Simulation summary

Q: What does r2SCAN+rVV10 give for tetrakis(dimethylamido)hafnium adsorbed on a full inhibitor layer of bis(dimethylamino)dimethylsilane (bound by SiMe2(NMe2)2 → SiC6H17N2* + ½ H2; 0.7 per nm²) on clean Co(0001) surface (1.47 nm² cell) (remark: the inhibitors move aside, over an unknown barrier)?
A: The nearest-neighbour distance from the molecule's Hf to surface Co is 2.84 Å, the nearest-neighbour distance from the molecule's N to surface Co is 2.00 Å, the Δz of the precursor's Hf from the undisturbed layer's top heavy atom, positive above it is -1.9 Å and the adsorbate net charge from Bader analysis is 0.04 e.